DFT results

Task: estimate the r²SCAN result for Pd3NiY4 (space group Pm).
Answer: nearest neighbours (Ni–Pd) 2.78 Å, nearest neighbours (Pd–Pd) 2.87 Å, nearest neighbours (Y–Pd) 2.88 Å and nearest neighbours (Y–Ni) 2.90 Å

Task: estimate the r²SCAN result for IrZrP (space group Pnma).
Answer: nearest neighbours (Ir–P) 2.44 Å and nearest neighbours (Zr–P) 2.70 Å

Q: What does r²SCAN give for Y3CO2 (space group Immm)?
A: The nearest neighbours (Y–C) is 2.43 Å and the nearest neighbours (Y–O) is 2.44 Å.

Q: What does r²SCAN give for CuF2 (space group C2/m)?
A: The nearest neighbours (Cu–F) is 1.87 Å.

Q: What does r²SCAN give for AlGaY4O (space group Cmcm)?
A: The nearest neighbours (Y–O) is 2.28 Å, the nearest neighbours (Y–Ga) is 3.01 Å and the nearest neighbours (Y–Al) is 3.09 Å.

Task: estimate the r²SCAN result for LaPd5As (space group P4/mmm).
Answer: nearest neighbours (Pd–As) 2.54 Å and nearest neighbours (La–Pd) 2.94 Å

Q: What does r²SCAN+rVV10 give for Pb2AsAt (space group R-3m)?
A: The nearest neighbours (Pb–As) is 2.98 Å and the nearest neighbours (Pb–At) is 3.51 Å.

Q: What does r²SCAN+rVV10 give for C12H20ClN5 (space group P-1)?
A: The nearest neighbours (C–H) is 1.09 Å, the nearest neighbours (C–N) is 1.31 Å and the nearest neighbours (C–Cl) is 1.76 Å.

Q: What does r²SCAN give for Nb4KO6 (space group P4/mmm)?
A: The nearest neighbours (Nb–O) is 1.99 Å and the nearest neighbours (K–O) is 2.90 Å.

Task: estimate the r²SCAN result for La6CoIrAu2 (space group P21/c).
Answer: nearest neighbours (La–Co) 2.67 Å, nearest neighbours (La–Ir) 2.83 Å and nearest neighbours (La–Au) 3.12 Å

Q: What does r²SCAN give for Ca3Pd3Au (space group Cmcm)?
A: The nearest neighbours (Pd–Pd) is 2.65 Å, the nearest neighbours (Pd–Au) is 2.71 Å and the nearest neighbours (Ca–Pd) is 2.92 Å.

Task: estimate the r²SCAN result for PtPdGe2 (space group Pmc21).
Answer: nearest neighbours (Pt–Ge) 2.47 Å and nearest neighbours (Pd–Ge) 2.50 Å